DFT results

- CoNi3Ge4 in Pm, neutral Ni vacancy (site 1 of 3), 32-atom cell: DFT-r2SCAN mean outward NN displacement Δr around the defect -0.034 Å, largest displacement of a host atom 0.186 Å
- YCaPTe in R3m, #160: DFT-HSE06 theoretical electronic band gap 1.0 eV
- ZnAgNiLa₂(010) surface in P2₁/m, #11, 6.7 Å thin film: DFT-HSE06 D(E) averaged from about 0.2 eV below to about 0.2 eV above E_F 0.611 states/eV per atom
- Zr3Pt2PdZn3 in P-62m, (10-10) surface, 12.4 Å film: SOGGA (remark: doubtful: it includes the strain energy of another functional's geometry) surface energy 2.3 J m-2